DFT results

According to r2SCAN+rVV10, Ba-doped antipolar orthorhombic Pbca ZrO2 with 3.12% Ba on the cation sites and 1.56% charge-compensating O vacancies on the O sites (polar-phase (111) in-plane lattice, ε_∥ = -1%, this phase in its lowest-energy epitaxial orientation, single quasirandom Zr31BaO63 supercell) (remark: not checked against measurements) has a computed band gap (counting any defect levels) of 4.2 eV.
According to r2SCAN+rVV10, tetragonal (P42/nmc) Hf0.5Zr0.5O2 with Gd on 6.25% of the cation sites, Si on 3.12% of the cation sites and compensating vacancies on 1.56% of the O sites (stress-free, one quasi-random Zr15Hf14Gd2SiO63 cell) (remark: not checked against measurements; 4f levels left out) has a computed band gap (counting any defect levels) of 4.6 eV.
At the r2SCAN+rVV10 level, cerium-doped HfO2 in the polar Pca2_1 phase, Ce on 12.5% of cation sites (zero external stress, random alloy modelled by one Hf28Ce4O64 SQS) (remark: not checked against measurements) shows a computed band gap (counting any defect levels) of 2.3 eV.
According to HSE06 on r2SCAN+rVV10 geometries, a trilayer slab of one MoS2 layer beneath two WS2 layers with atomic planes in the sequence AbA BaB AbA (atomic planes listed from the bottom, A/B/C for anions, layers strained to share one in-plane unit cell) (remark: not checked against measurements) has a computed band gap of 1.4 eV.
At the GGA-PBEsol level, rock salt GaN with Er on 16.7% of the cation sites (stress-free, one quasi-random Ga40Er8N48 cell) (remark: the same calculation in HSE06 missed its lab check; 4f levels left out) shows a computed band gap (counting any defect levels) of 1.4 eV.
According to HSE06 on r2SCAN+rVV10 geometries, Hf0.5Zr0.5O2 (polar orthorhombic Pca2₁) doped with Co on 6.25% of the cation sublattice and charge-balanced by vacancies on 3.12% of O sites (zero stress, single Hf15Zr15Co2O62 SQS, homogeneous polarization switching via the tetragonal phase) (remark: the tetragonal structure is distorted) has a computed band gap (at the transition state) of 4.4 eV.
According to RPBE//rev-vdW-DF2, triniobium octaiodide (#166) (remark: open d shells are described poorly without a U; on a k-mesh that can miss the band edges) has a computed band gap of 0.1 eV.
Measurements on Cu3N (Pm-3m) find a band gap of 1.75 eV. At the r2SCAN+rVV10//rev-vdW-DF2 level, anti-ReO3 copper(I) nitride (remark: on a k-mesh that can miss the band edges) shows a computed band gap of 0.5 eV.
At the DD-PBE0 on r2SCAN+rVV10 geometries level, rutile TiO2 ((100) film at +1% biaxial strain, space group C2/m) (remark: not checked against measurements; its symmetry isn't settled) shows a computed band gap of 3.0 eV.
At the HSE06 on r2SCAN+rVV10 geometries level, antipolar orthorhombic (Pbca) ZrO2 with Y on 12.5% of the cation sites and compensating vacancies on 3.12% of the O sites (stress-free, one quasi-random Zr28Y4O62 cell) (remark: not checked against measurements) shows a computed band gap (counting any defect levels) of 5.2 eV.
According to HSE, Mg-Si co-doped wurtzite GaN with 4.17% Mg and 4.17% Si on the cation sites (zero external stress, random alloy modelled by one Ga44Mg2Si2N48 SQS) (remark: this method missed its lab check) has a computed band gap (counting any defect levels) of 3.3 eV.
At the HSE06 on r2SCAN+rVV10 geometries level, wurtzite GaN with Zn on 8.33% of the cation sites and Si on 8.33% of the cation sites (stress-free, one quasi-random Ga40Zn4Si4N48 cell, uniform polarization reversal through the layered hexagonal structure) shows a computed band gap (at the transition state) of 2.7 eV.
According to HSE06 on r2SCAN+rVV10 geometries, HfO2 (polar orthorhombic Pca2₁) doped with Al on 6.25% of the cation sublattice and charge-balanced by vacancies on 1.56% of O sites ((001) film, +2% biaxial strain, one Hf30Al2O63 SQS) (remark: not checked against measurements) has a computed band gap (counting any defect levels) of 5.3 eV.
According to r²SCAN, wz-ZnO with 6.25% of the O sites vacant and no compensating defects (no applied stress or strain, modeled with a Zn48O45 cell) (remark: the same calculation in HSE06 missed its lab check) has a computed band gap (counting any defect levels) of 2.2 eV.
At the HSE level, Si-substituted Hf0.5Zr0.5O2 with the tetragonal P42/nmc structure and an Si cation fraction of 9.38% (zero external stress, random alloy modelled by one Zr15Hf14Si3O64 SQS) (remark: not checked against measurements; the tetragonal cell is distorted, and is tetragonal only on average) shows a computed band gap (counting any defect levels) of 5.9 eV.
According to DD-PBE0 on r2SCAN+rVV10 geometries, Hf-alloyed SrTiO3 perovskite with 1 Hf on the Ti sublattice per 4 formula units (pseudomorphic (001) layer, equibiaxial strain -2%, crystal symmetry P4) (remark: not checked against measurements; for one orientation of the dopants) has a computed band gap of 3.8 eV.
According to HSE06 on r2SCAN+rVV10 geometries, Hf0.5Zr0.5O2 (polar orthorhombic Pca2₁) doped with Ga on 6.25% of the cation sublattice and charge-balanced by vacancies on 1.56% of O sites ((001) thin film, in-plane biaxial strain -1%, one Hf15Zr15Ga2O63 quasirandom supercell, homogeneous ferroelectric switching with the path passing through the tetragonal polymorph) has a computed band gap (at the transition state) of 5.2 eV.
According to HSE, Sc-Nb co-doped m-HfO2 (P21/c), 6.25 cat% Sc and 6.25 cat% Nb (zero external stress, random alloy modelled by one Hf28Sc2Nb2O64 SQS) (remark: not checked against measurements) has a computed band gap (counting any defect levels) of 4.6 eV.
At the HSE level, monoclinic (P21/c) ZrO2 with Y on 3.12% and Ga on 3.12% of cation sites and compensating vacancies on 1.56% of O sites (zero external stress, random alloy modelled by one Zr30YGaO63 SQS) (remark: not checked against measurements) shows a computed band gap (counting any defect levels) of 5.3 eV.
At the LDA level, Ce-doped monoclinic ZrO2 (P21/c) with 6.25% of cation sites substituted (polar-phase (111) in-plane lattice, ε_∥ = +1%, this phase in its lowest-energy epitaxial orientation, single quasirandom Zr30Ce2O64 supercell) (remark: not checked against measurements) shows a computed band gap (counting any defect levels) of 2.4 eV.
According to HSE06 on r2SCAN+rVV10 geometries, perovskite SrTiO3 ((001) film at +2% biaxial strain, space group Ima2) (remark: not checked against measurements) has a computed band gap of 3.8 eV.
At the HSE06 on r2SCAN+rVV10 geometries level, t-KNbO3, 180° domain wall, (100) wall plane (out-of-plane-polarized, biaxial in-plane strain ε_∥ = -1%) (remark: not checked against measurements) shows a computed band gap (of a single domain, on the supercell's k-mesh) of 3.0 eV, a computed band gap (with the walls, on the supercell's k-mesh) of 3.0 eV, a valence band edge relative to a single domain's of 0.00 eV and a conduction band edge relative to a single domain's of -0.01 eV.
According to HSE06 on r2SCAN+rVV10 geometries, vacancy-compensated antipolar Pbca-HfO2 (6.25 cation% Al, 6.25 cation% Sc, 3.12% of O sites vacant) (zero external stress, random alloy modelled by one Hf28Al2Sc2O62 SQS) (remark: not checked against measurements) has a computed band gap (counting any defect levels) of 5.5 eV.
At the GGA-PBEsol level, tetragonal Hf0.5Zr0.5O2 (P42/nmc) (polar-phase (011) in-plane lattice, ε_∥ = -3%, this phase in its lowest-energy epitaxial orientation, single quasirandom Hf16Zr16O64 supercell) (remark: not checked against measurements; the tetragonal cell is distorted, and is tetragonal only on average) shows a computed band gap of 4.2 eV.